DFT results

Calculations on the (11-20) surface of LiSbTe2 in P-3m1 (8.5 Å film) with DFT (PBE) yield a VBM depth below vacuum of 4.67 eV.

Calculations on a sheet of PtSSe2SiTe in Cm, #8 (2-layer-thick film) with rev-vdW-DF2 (remark: doubtful) yield a VBM depth below vacuum of 5.84 eV.

With optB88-vdW, we obtain for a sheet of BiSbTe3 in R-3m (2 layers) a VBM depth below vacuum of 5.11 eV.

With DFT-LDA, we obtain for a sheet of HLiO in P4/nmm, #129 (3-layer-thick film) a VBM depth below vacuum of 5.04 eV.